Calculated properties

Task: estimate the rev-vdW-DF2 result for CdMe2 adsorbed on bare Cu(111) (intact molecule, surface coverage 1.14 nm^-2) (remark: at best metastable, as a reacted form is lower in r2SCAN+rVV10).
Answer: shortest Cd(adsorbate)-Cu(surface) bond length 2.86 Å